Computed values

barium molybdate(VI) (I4₁/amd, No. 141) by r2SCAN → static dielectric constant κ 7.1; vs experimental value: BaMoO4 (I41/a): static permittivity = 9.3 (ceramic, microwave frequency)
RaPb2F6 (Immm) by r2SCAN+rVV10 → static dielectric constant κ 27.8
LiAs (P21/c) by r2SCAN → static dielectric constant κ 20.2
BiSn₂Se₃Br (Cm, No. 8) by r2SCAN+rVV10 → static dielectric constant κ 61.3
NaMgAlF₆ (Imma, No. 74) by r2SCAN → static dielectric constant κ 5.3
Na2MgSnS4 (I-42m) by r2SCAN → static dielectric constant κ 6.1
rubidium hexafluoroplumbate(IV) (P-3m1, No. 164) by r2SCAN+rVV10 → static dielectric constant κ 6.5
ScAlSe3 (R3m) by r2SCAN+rVV10 → static dielectric constant κ 10.9
Ca₂ScVO₆ (R3, No. 146) by r2SCAN → static dielectric constant κ 41.8
NdTiNbO₆ (P2₁/c, No. 14) by r2SCAN → static dielectric constant κ 80.4; vs experimental value: NdTiNbO6 (Pnma): static permittivity = 52 (ceramic, at 4.93 GHz)
magnesium indium selenide (R-3m, No. 166) by r2SCAN → static dielectric constant κ 9.9
LiMgF₃ (R-3, No. 148) by PBEsol → static dielectric constant κ 7.6
tristrontium tellurate (R-3, No. 148) by r2SCAN → static dielectric constant κ 14.0
Cs₂KScF₆ (Fm-3m, No. 225) by r2SCAN → static dielectric constant κ 8.4
LaPaO₄ (P4/mmm, No. 123) by r2SCAN → static dielectric constant κ 28.0
GeICl (Pnma, No. 62) by r2SCAN+rVV10 → static dielectric constant κ 15.6